Simulation summary

## SiC in F-43m, In on Si's site at the Si core of the 90° Shockley partial, Burgers vector 1/6⟨112⟩, line along ⟨110⟩, glide plane (111), core structure: glide set, with the double-period reconstruction, one defect per 12.3 Å of line
dielectric-dependent r²SCAN hybrid on r²SCAN geometries results
remark: the same calculation in r2SCAN missed its lab check in Si
segregation energy from the bulk (charge state -1) to the dislocation core (charge state +1), Fermi level at mid-gap, sign chosen so that positive means attraction: 1.18 eV

## Si in Fd-3m, substitutional Nb on the Si site at the 90° Shockley partial dislocation, Burgers vector 1/6⟨112⟩, line along ⟨110⟩, glide plane (111), core structure: glide set, with the single-period reconstruction, one defect per 15.4 Å of line
r²SCAN results
remark: this method missed its lab check
Eb to the dislocation (Eb > 0 attractive), EF − E_VBM = 0.08 eV: 1.79 eV
Eb to the dislocation (Eb > 0 attractive), EF − E_VBM = 0.59 eV: 1.85 eV